When a substitutional Sn impurity at the Ti site (Sn_Ti) (site 2 of 3) in Ti3TaGa2N2 [P3m1] (site fraction 1/12) is calculated with DFT-HSE06, the ΔE_sub is 4.82 eV.
When a substitutional Sb impurity at the P site (Sb_P) (8-fold site) in MgY2Rh4P3 [C222] (site fraction 1/9) is calculated with DFT-PBEsol (remark: doubtful: it relaxed to a cell whose proportions differ from the given one's by over 8%), the density of states within about 0.4 eV of the Fermi energy is 0.470 states/eV per atom.
When a substitutional Sn impurity at the Bi site (Sn_Bi) in RbK2BiI6 [R3] (site fraction 1/4) is calculated with DD-r2SCANH, the theoretical largest energy gap near the Fermi level is 2.154 eV, the theoretical energy gap between occupied and unoccupied states is 1.678 eV, the total spin magnetic moment of the cell is 1 μ_B and the highest spin magnetic moment among all atomic sites is 0.223 μ_B.
When a Pt2Pd5(001) slab [C2/m] (film 18.2 angstroms in thickness) is calculated with BEEF-vdW, the work function is 5.01 eV.
We ran DFT-PBEsol on a MgIn6Sn2(11-20) slab [P-3m1] (film 7.8 angstroms in thickness) and found that its work function is 3.98 eV.
When an alpha-gallium(III) oxide(0001) slab [R-3c] (film 4.5 angstroms in thickness) is calculated with DFT (LDA), the CBM depth below vacuum is 4.21 eV. Measurements on Ga2O3 (C2/m) find an electron affinity of 4 eV.
When an ordered Sr0.2Ca0.8S(110) slab [C2/m] (film 11.4 angstroms in thickness) is calculated with DFT-PBEsol, the CBM depth below vacuum is 2.51 eV.
When a neutral Xe interstitial defect (Xe_i) in Hf3Cu2Zn3 [P-62m] (supercell size: 24 atoms) is calculated with OFR2, the density of states within about 0.4 eV of the Fermi energy is 0.591 states/eV per atom.